Calculated properties

Crystal	Space group	Method	Result
CsBaNbO4	P21/m	r2SCAN+rVV10	effective mass of holes in the b direction 6.8 m_e; mh* normal to the bc plane 49 m_e
CsRbCdBr4	Ama2	r2SCAN+rVV10	mh* (∥ c) 4.2 m_e; hole effective mass along a 5.2 m_e; effective mass of holes in the b direction 5.3 m_e
C₁₂H₁₃CuN₃O₆	P1̄	r2SCAN+rVV10	hole effective mass at 4 degrees from the crystallographic a direction 5.3 m_e; effective mass of holes at 12° to the ac-plane normal 28 m_e
Rb(O₂)F₂	P1̄	r2SCAN+rVV10	effective mass of holes in the [111] direction 3.6 m_e
Li₂NpPuN₄	I4̄m2	DFT-r2SCAN	hole eff. mass (ab plane) 0.34 m_e; mh* (∥ c) 1.8 m_e
K₂MnS₂	Ibam	r2SCAN+rVV10	mh* (∥ c) 3.3 m_e; hole effective mass along a 9.9 m_e; effective mass of holes in the b direction 11 m_e
SiSe₂	I4̄2d	r2SCAN+rVV10	hole eff. mass (ab plane) 1.0 m_e; mh* (∥ c) 1.2 m_e
FeGe₂F₆	C2/c	r2SCAN+U+rVV10	m* of holes at 3° from the c-axis 16 m_e
Rb₂Ag₂PuTe₄	C2/m	r2SCAN+rVV10	effective mass of holes in the b direction 0.46 m_e; hole effective mass along a 2.4 m_e; effective mass of holes along c* 18 m_e
Pu(SO₄)(TeO₃)	P2₁/c	r2SCAN+rVV10	m* of holes at 7° from the c-axis 5.3 m_e; effective mass of holes in the b direction 15 m_e; hole effective mass mh* at 7° from the (100) normal 24 m_e
RbGdSe2	R-3m	r2SCAN+rVV10	hole eff. mass (ab plane) 0.59 m_e; mh* (∥ c) 3.7 m_e
RbMgAlS₃	Cmcm	DFT-r2SCAN	hole effective mass along a 0.43 m_e; mh* (∥ c) 3.8 m_e; effective mass of holes in the b direction 29 m_e
NaAl(AsO4)F	C2/c	DFT-r2SCAN	hole effective mass mh* at 9° from the (100) normal 2.2 m_e; effective mass of holes in the b direction 2.8 m_e; m* of holes at 9° from the c-axis 6.9 m_e
CuAl₂Br₈	C2/m	r2SCAN+rVV10	hole effective mass mh* at 2° from the (100) normal 5.5 m_e; effective mass of holes in the b direction 13 m_e; m* of holes at 2° from the c-axis 14 m_e
Sr₂Al₂SiO₇	P2₁	DFT-r2SCAN	hole effective mass at 5 degrees from the crystallographic a direction 4.0 m_e; effective mass of holes in the b direction 5.6 m_e; hole effective mass mh* at 5° from the (001) normal 48 m_e
SrCl₆F₂	P1̄	r2SCAN+rVV10	effective mass of holes in the b direction 0.30 m_e; hole effective mass mh* at 11° from the (100) normal 10 m_e; effective mass of holes along c* 41 m_e